Calculated properties

1. Sr3ZnTcO6 (R-3c): r2SCAN meta-GGA largest atomic moment 1.66 μB, magnetisation 0.00 T, lead of parallel spins over the best other order -29 meV per magnetic atom
2. CoI<sub>7</sub>TiY (C2/m): r2SCAN+U+rVV10 (remark: the magnetic order is undecided) largest atomic moment 2.08 μB, magnetisation 0.00 T
3. MgFe2O4 (I-43d): r2SCAN meta-GGA largest atomic moment 3.64 μB, magnetisation 0.00 T, lead of parallel spins over the best other order -285 meV per magnetic atom [experiment: MgFe2O4 (spinel, Fd-3m): ordered moment 2.48 μB (for Fe, Fe3+ on octahedral B site, 14 mol% Mg on A sites, neutron diffraction), saturation magnetisation 0.14 T]
4. Fe<sub>20</sub>Lu<sub>2</sub>Ta<sub>5</sub>V<sub>3</sub> (I-4m2): r2SCAN meta-GGA largest atomic moment 2.53 μB, magnetisation 0.98 T, size of the spin polarisation at Fermi level 0.00 %
5. Fe<sub>9</sub>Si (I4<sub>1</sub>/a): r2SCAN meta-GGA largest atomic moment 2.71 μB, magnetisation 2.30 T, size of the spin polarisation at Fermi level 24 %, lead of parallel spins over the best other order 139 meV per magnetic atom
6. GaIr<sub>2</sub>Mn<sub>4</sub>Ni (I-4m2): r2SCAN meta-GGA largest atomic moment 3.68 μB, magnetisation 0.06 T, size of the spin polarisation at Fermi level 9 %, lead of parallel spins over the best other order -278 meV per magnetic atom
7. La<sub>2</sub>NiS<sub>6</sub>Zn (Pc): r2SCAN+rVV10 (remark: the magnetic order is undecided) largest atomic moment 0.27 μB, magnetisation 0.02 T, size of the spin polarisation at Fermi level 48 %, lead of parallel spins over the best other order 0.0 meV per magnetic atom
8. Mn<sub>2</sub>ScTi<sub>4</sub> (R-3m): r2SCAN meta-GGA largest atomic moment 3.46 μB, magnetisation 0.00 T, size of the spin polarisation at Fermi level 0.00 %, lead of parallel spins over the best other order -30 meV per magnetic atom
9. HfRuTaO7 (Pna21): r2SCAN+rVV10 largest atomic moment 1.11 μB, magnetisation 0.00 T, lead of parallel spins over the best other order -234 meV per magnetic atom
10. N<sub>4</sub>Ti<sub>3</sub>V (Pm-3m): DFT (PBEsol) largest atomic moment 0.89 μB, magnetisation 0.00 T, size of the spin polarisation at Fermi level 0.00 %, lead of parallel spins over the best other order -21 meV per magnetic atom
11. CsFeSe<sub>2</sub> (C2/c): r2SCAN meta-GGA largest atomic moment 3.38 μB, magnetisation 0.00 T, lead of parallel spins over the best other order -520 meV per magnetic atom
12. YMo5 (P21/c): r2SCAN meta-GGA largest atomic moment 0.20 μB, magnetisation 0.01 T, size of the spin polarisation at Fermi level 2 %, lead of parallel spins over the best other order 9 meV per magnetic atom
13. Cs2CoO3 (Cmcm): r2SCAN meta-GGA largest atomic moment 2.75 μB, magnetisation 0.00 T, lead of parallel spins over the best other order -361 meV per magnetic atom
14. YBiIrO5 (Pmm2): r2SCAN+rVV10 (remark: the magnetic order is undecided) largest atomic moment 0.45 μB, magnetisation 0.05 T, size of the spin polarisation at Fermi level 2 %, lead of parallel spins over the best other order 0.0 meV per magnetic atom
15. Cr<sub>4</sub>Hf (P4/nmm): r2SCAN+rVV10 largest atomic moment 2.53 μB, magnetisation 0.00 T, size of the spin polarisation at Fermi level 0.00 %
16. Al<sub>3</sub>NiO<sub>6</sub> (R3): r2SCAN+U (remark: the magnetic order is undecided) largest atomic moment 1.68 μB, magnetisation 0.00 T, lead of parallel spins over the best other order -1 meV per magnetic atom
17. CoK<sub>2</sub>N (I4/mcm): r2SCAN meta-GGA largest atomic moment 1.40 μB, magnetisation 0.00 T, lead of parallel spins over the best other order -280 meV per magnetic atom
18. Ni<sub>4</sub>PdPt (P4/mmm): r2SCAN meta-GGA largest atomic moment 0.92 μB, magnetisation 0.63 T, size of the spin polarisation at Fermi level 75 %, lead of parallel spins over the best other order 10.3 meV per magnetic atom
19. Mo3Co2BeC (Fd-3m): r2SCAN meta-GGA largest atomic moment 1.74 μB, magnetisation 0.00 T, size of the spin polarisation at Fermi level 0.00 %, lead of parallel spins over the best other order -18 meV per magnetic atom
20. Cr<sub>2</sub>Mg<sub>2</sub>S<sub>5</sub> (C2/m): r2SCAN+rVV10 (remark: the magnetic order is undecided) largest atomic moment 2.80 μB, magnetisation 0.43 T, lead of parallel spins over the best other order 0.0 meV per magnetic atom
21. MnFe2S4 (Pmn21): r2SCAN meta-GGA largest atomic moment 4.06 μB, magnetisation 0.00 T, lead of parallel spins over the best other order -459.1 meV per magnetic atom
22. Cu<sub>5</sub>Ir<sub>3</sub> (P6<sub>3</sub>/mmc): r2SCAN meta-GGA largest atomic moment 0.35 μB, magnetisation 0.00 T, size of the spin polarisation at Fermi level 0.00 %, lead of parallel spins over the best other order -7 meV per magnetic atom
23. Ni<sub>2</sub>Sb<sub>2</sub>Se<sub>5</sub> (Cmc2<sub>1</sub>): r2SCAN+rVV10 largest atomic moment 1.22 μB, magnetisation 0.00 T, lead of parallel spins over the best other order -121 meV per magnetic atom
24. Fe<sub>2</sub>IrRu<sub>3</sub>Sn<sub>2</sub> (Pn-3m): r2SCAN meta-GGA largest atomic moment 3.41 μB, magnetisation 0.89 T, size of the spin polarisation at Fermi level 62 %, lead of parallel spins over the best other order 187 meV per magnetic atom